Computed values

DFT-HSE06 predicts that near-interface N vacancy in Al2O3/Al0.25Ga0.75N(0001) (6.1 Å inside Al0.25Ga0.75N from its N-polar (000-1) interface with Al2O3 (interface 2), bonded to 1 Al and 3 Ga) (remark: one site in one model) has a shortest Ga···Ga separation across the vacancy, charge state -1 of 2.69 Å.